Computed values

compound, symmetry, method, volume [Å³ per atom]
NaHSe, #160, r2SCAN+rVV10, 18.9
LaYAg₂, #123, DFT (r2SCAN), 25.6
ScInSi₂Se₆, #146, r2SCAN+rVV10, 24.7
Na₄Mg₃Te, #150, DFT (r2SCAN), 34.3
BiPdNbO₅, #6, r2SCAN+rVV10, 14.6
U2Zr3Sn4, P63/mcm, DFT (r2SCAN), 23.6
Cs₂AgPSe₄, #5, r2SCAN+rVV10, 33.2
K₂AuSb, #194, r2SCAN+rVV10, 30.7